Calculated properties

Formula, Space group, System, Functional, Remark, Energy of substitution [eV]
Li2In2STe3, C2, "I substituting for Te (site 1 of 2), 1 in 12", r2SCAN+D3(BJ)-ATM, doubtful: it includes the strain energy of another functional's geometry, 0.6
B3Ru7, "P63mc, no. 186", "O on the B site, sublattice concentration 1/12", HSE06, doubtful: it includes the strain energy of another functional's geometry, 1.9
triclinic copper(II) tungstate, -, "Ru on the Cu site, sublattice concentration 1/4", PBEsol, not the ground state; doubtful, -0.5
antifluorite magnesium germanide, "Fm-3m, no. 225", "Bi on the Mg site, sublattice concentration 1/32", r2SCAN+D3(BJ), doubtful: it includes the strain energy of another functional's geometry, 2.3
In2AlPSb2, I-4m2, "Ge substituting for Al, 1 in 5", PET-OMat-S (machine-learned potential), -, 0.7
Pd3PtSb, "C2/m, no. 12", "In on the Pd site (next to 6 Pd, 1 Pt and 5 Sb), sublattice concentration 1/18", PET-MAD-S 1.6 (machine-learned potential), -, 0.1
TaCl4 (tantalum tetrachloride), "C2/m, no. 12", "Nb on the Ta site, sublattice concentration 1/12", LDA, doubtful: it includes the strain energy of another functional's geometry, 0.0
SrTa4O11, P6322, "Mn substituting for Ta (site 2 of 2), 1 in 8", TPSS, doubtful: it includes the strain energy of another functional's geometry, 6.3
AgCu2PS4, Pmn21, "Pb substituting for Ag, 1 in 4", r2SCAN+SOC, doubtful: it includes the strain energy of another functional's geometry, 1.3
Al2Ru, "I4/mmm, no. 139", "Na on the Ru site, sublattice concentration 1/9", AM05, doubtful: it includes the strain energy of another functional's geometry, 4.2
Al2Ti, "I4/mmm, no. 139", "Hg on the Al site, sublattice concentration 1/18", PBEsol, -, 0.4
stannite CZGS, -, "Pt on the Ge site, sublattice concentration 1/4", SevenNet-0 (machine-learned potential), -, 0.6
Al7PAs6, Cm, "Si substituting for P, 1 in 5", HSE06, -, 3.0
Al6FeZn2, "P31m, no. 157", "Cd on the Zn site, sublattice concentration 1/12", r2SCAN+SOC, doubtful: it includes the strain energy of another functional's geometry, 0.7
CdHg2S2Se, C2, "Sb substituting for Se, 1 in 4", rVV10, doubtful, 1.0
Au3Pd8, "C2/m, no. 12", "Pt on the Au site (next to 12 Pd), sublattice concentration 1/9", GAM, doubtful: it includes the strain energy of another functional's geometry, 0.3
ordered LaZn2Ga0.5Al1.5, "C222, no. 21", "Hf on the La site, sublattice concentration 1/6", HSE06, doubtful, 2.4
ordered BeZn2Se0.5Te2.5, "Cm, no. 8", "Li on the Zn site (site 4 of 4), sublattice concentration 1/12", PBEsol, -, -0.2
AsCl5Fr2, "I4mm, no. 107", "Br on the Cl site (site 2 of 2), sublattice concentration 1/20", r2SCAN+rVV10, doubtful: it includes the strain energy of another functional's geometry, 0.3
NbIr, P4/mmm, "Ag substituting for Ir, 1 in 16", r2SCAN, -, 1.6
Nb5Se4, "I4/m, no. 87", "W on the Nb site (12-fold site), sublattice concentration 1/15", r2SCAN, -, 1.3
Eu2I2O, "Ibam, no. 72", "F on the O site, sublattice concentration 1/6", SOGGA, doubtful: it includes the strain energy of another functional's geometry, 0.4
C15 Co2Ta, "Fd-3m, no. 227", "La on the Ta site, sublattice concentration 1/8", LDA, doubtful: it includes the strain energy of another functional's geometry, 1.9
MnRh3Zr4, "P4/mmm, no. 123", "Ta on the Zr site (8-fold site), sublattice concentration 1/16", vdW-DF-C09, doubtful: it includes the strain energy of another functional's geometry, 1.1
Mo2Se2Te4W, "P-6m2, no. 187", "Sb on the W site, sublattice concentration 1/4", PBEsol, doubtful: it includes the strain energy of another functional's geometry, 2.7
GaMn3, "P21/m, no. 11", "Al on the Ga site, sublattice concentration 1/8", MACE-MPA-0 (machine-learned potential), doubtful, -0.2
ScCoGa3, Pm-3m, "Si substituting for Ga (14-fold site), 1 in 18", PBEsol, -, 0.0
Ni2Si6Ti, "P-3m1, no. 164", "Sc on the Ti site, sublattice concentration 1/4", MACE-MPA-0 (machine-learned potential), -, -0.1
Co2Fe11NiPt2, "Pmm2, no. 25", "Ga on the Fe site (site 5 of 7), sublattice concentration 1/22", PBEsol, -, -0.9
NbS3Se5W3, "P3m1, no. 156", "Cl on the S site (site 1 of 3), sublattice concentration 1/9", rSCAN, doubtful: it includes the strain energy of another functional's geometry, 1.1
InIr2Sc, "P4/mmm, no. 123", "Au on the Ir site, sublattice concentration 1/16", SOGGA11, doubtful: it includes the strain energy of another functional's geometry, 0.3
ordered Ba0.75Sr0.25, "P-6m2, no. 187", "La on the Ba site (next to 12 Ba), sublattice concentration 1/27", HSE06, -, 0.7